Calculations on polar orthorhombic (Pca21) Hf0.5Zr0.5O2 ((101) film at -2% biaxial strain, one quasi-random Hf16Zr16O64 cell) with r2SCAN+rVV10 yield a Bader charge of Hf (average) of 2.72 e, a Bader charge of Zr (average) of 2.69 e and a Bader charge of O (average) of -1.35 e.
With r2SCAN+rVV10, we obtain for HfO2 (T phase, P42/nmc symmetry) (polar-phase (001) in-plane lattice, ε∥ = +1%, this phase in its lowest-energy epitaxial orientation) a Bader charge of Hf (average) of 2.74 e and a Bader charge of O (average) of -1.37 e.